one-shot HSE06 on r2SCAN+rVV10 orbitals and geometries predicts that a substrate-free ZrO2 film 6 cation layers thick, cut parallel to the (101) plane of the tetragonal P42/nmc crystal (indexed on a 3.6 × 3.6 × 5.2 Å cell, bare, doped with 1 Ce for Zr per 45 Å² cell, dopants in the middle layers) (remark: not checked against measurements) has a dopant solution energy per Ce atom, fluorite CeO2 consumed and monoclinic ZrO2 released of 0.275 eV per Ce.
one-shot HSE06 on r2SCAN+rVV10 orbitals and geometries gives a free-standing (101) film of 6 cation layers cut from anatase (I41/amd) TiO2 (2×1 cell, bare, doped with 1 Ce for Ti per 39 Å² cell, dopants in the outermost cation layer) (remark: not checked against measurements) a solution energy (taking up fluorite CeO2 and giving off rutile TiO2) of 0.952 eV per Ce.